Task: estimate the r2SCAN result for Sn2Si5C (space group I-4, no. 82) ((001) biaxial strain, ε = +2.4%).
Answer: energy relative to the unstrained cell 10.76 meV/atom and mean in-plane stress, positive in tension 3.521 GPa

Q: What does PBEsol give for Fe2CoAlC (space group P4/mmm, no. 123)?
A: The calculated band gap is 0.00 eV.

Task: estimate the PBEsol result for Na2AlGaSSe3 (space group P1, no. 1).
Answer: hole mass (harmonic mean over directions) 0.555 m_e

Q: What does HSE06 give for Cs3Au2I (space group P4/mmm)?
A: The calculated smallest direct gap is 2.713 eV.

Q: What does LDA give for SiO2 (space group P6322)?
A: The calculated band gap is 5.35 eV.
Experimentally, SiO2 (phase not stated) has a band gap of 9.0 eV (indirect).

Task: estimate the MACE-MPA-0 (machine-learned potential) result for Pd3Ge4 (space group C2/m, no. 12).
Answer: lowest optical phonon at the zone centre (negative if imaginary) 64.52 cm⁻¹

Task: estimate the PBEsol result for Zr2TiCo3Cu6 (space group Cmmm, no. 65).
Answer: calculated band gap 0.00 eV

Task: estimate the HSE06 result for Ti4InC2O (space group P-6m2, no. 187).
Answer: calculated band gap 0.00 eV

Task: estimate the SCAN result for W2MoGe2Si4 (space group Fmm2).
Answer: volume 13.8 Å³ per atom

Q: What does PBEsol+SOC give for Ni?
A: The density of states within about 0.2 eV of the Fermi level is 1.673 states/eV per atom, the largest spin moment on one atom is 0.601 μB and the largest orbital moment on one atom, in size is 0.045 μB.
Measurements on it find an ordered moment of 0.6 μB (fcc, for Ni, 0 K, neutron diffraction).

Q: What does mBEEF give for V2PdCu (space group P4/mmm, no. 123)?
A: The volume is 13.0 Å³ per atom.

Q: What does TASK give for Ga7AlS8 (space group P3m1, no. 156) ((0001) biaxial strain, ε = +1%)?
A: The calculated band gap is 2.29 eV.

Q: What does r2SCAN give for KNaZn3O4 (space group Cm, no. 8)?
A: The mean electron effective mass is 0.29 electron masses.

Task: estimate the r2SCAN result for orthorhombic MnCoSi (space group Pnma, no. 62) (+1% [010] uniaxial strain).
Answer: net magnetic moment 1.32 μB per atom

Task: estimate the vdW-DF-C09 result for Cd3SeTe2 (space group P-3m1, no. 164).
Answer: volume 25.8 Å³ per atom

Q: What does PBEsol give for Re4Fe2PtNi3 (space group P4mm)?
A: The lattice constant a is 3.068 Å, the lattice constant c is 13.41 Å, the density is 16.16 g/cm³ and the mean distance to the nearest neighbour is 2.536 Å.

Q: What does r2SCAN give for Ti4CuAl (space group P4/mmm, no. 123)?
A: The density of states within about 0.2 eV of the Fermi level is 0.813 states/eV per atom.

Task: estimate the r2SCAN result for V11Mo (space group Immm, no. 71).
Answer: lattice constant a 4.217 Å, lattice constant b 5.991 Å, lattice constant c 12.76 Å, density 6.759 g/cm³ and mean distance to the nearest neighbour 2.561 Å

Q: What does PET-OMat-S+D3(BJ) (machine-learned potential) give for BiTe2I4 (space group P-1, no. 2)?
A: The formation energy is -0.48 eV per atom.

Q: What does MS-B86bl give for VPt7Ge2 (space group I4/mmm, no. 139)?
A: The density of states within about 0.2 eV of the Fermi level is 0.574 states/eV per atom, the spin polarisation near the Fermi level is 21.46 % and the largest spin moment on one atom is 1.297 μB.

Task: estimate the EAM (force field) result for ZrTi7Au2Ag2 (space group I4mm, no. 107) ((001) biaxial strain, ε = +1.5%) (remark: doubtful: it relaxed to a cell whose proportions differ from the given one's by over 8%).
Answer: volume 18.5 Å³ per atom

Task: estimate the r2SCAN+D3(BJ) result for Hf2Sn3Te10 (space group P-3m1, no. 164) ((0001) biaxial strain, ε = -1%).
Answer: strain normal to the (0001) plane 0.703 %

Task: estimate the PBEsol result for CaBi2S4 (space group I422, no. 97) (remark: doubtful: the gap is so narrow that the bands may be inverted).
Answer: hole mass (harmonic mean over directions) 0.821 m_e

Q: What does HSE06 give for Mg2InSbO6 (space group R3, no. 146) (+2% [0001] uniaxial strain)?
A: The mean transverse strain is -0.466 %.

Q: What does optB88-vdW give for hexagonal WN (space group P-6m2, no. 187) (uniaxial [0001] strain of +4.5%, laterally clamped)?
A: The density of states within about 0.2 eV of the Fermi level is 0.578 states/eV per atom, the mean Fermi velocity is 6.597 10⁵ m/s, the energy relative to the unstrained cell is 39.30 meV/atom and the uniaxial stress, positive in tension is 26.95 GPa.

Task: estimate the r2SCAN result for Sc5Hf3N8 (space group R-3m, no. 166).
Answer: density of states within about 0.4 eV of the Fermi level 0.198 states/eV per atom

Task: estimate the TM result for Mn2N (space group P6_3/mmc, no. 194) (remark: doubtful: the cell isn't fully relaxed).
Answer: density of states within about 0.2 eV of the Fermi level 0.906 states/eV per atom

Q: What does MACE-MPA-0 (machine-learned potential) give for BeCu2SiTe4 (space group I-42m, no. 121)?
A: The shear modulus (Hill average) is 24.53 GPa, the Young's modulus (Hill average) is 64.05 GPa, the elastic constant C11 is 77.85 GPa, the elastic constant C12 is 43.99 GPa, the elastic constant C13 is 42.83 GPa and the elastic constant C33 is 78.99 GPa.

Task: estimate the HISS result for Zr4N3 (space group C2/m, no. 12).
Answer: calculated band gap 0.00 eV

Task: estimate the r2SCAN result for NiPdSi2 (space group P4mm, no. 99).
Answer: density of states within about 0.2 eV of the Fermi level 0.269 states/eV per atom and mean Fermi velocity 6.637 10⁵ m/s

Q: What does evGW0@PBEsol give for In2Hf2O7 (space group C2/m, no. 12)?
A: The calculated smallest direct gap is 4.446 eV.

Q: What does MS-PBEl give for Ni2Cu4Al9 (space group P-3m1, no. 164) (at p = 20 GPa)?
A: The volume is 12.6 Å³ per atom.